Calculated properties

Formula & Space group & Case & Functional & Result \\
\hline
PtVB₅As₂P₄O₂₆ & No. 3 & temperature: 300 & r²SCAN & lattice thermal conductivity along c at 300 K by the Boltzmann equation in r2SCAN 14.22 W/(m K) \\
TlAgS & Pbca & temperature: 300 & Boltzmann equation in the hybrid HSE06 & mean width of the phonons, as a share of their frequency, at 300 K by the Boltzmann equation in HSE06 12.90 % \\
(1 0 2)-oriented MgGa₂SiAs₄ surface & No. 121 & - & r2SCAN+rVV10 & surface energy 0.84 J/m² \\
(101̄1)-oriented Ta₅Ir₃O surface & No. 193 & - & r²SCAN & work function 4.37 eV \\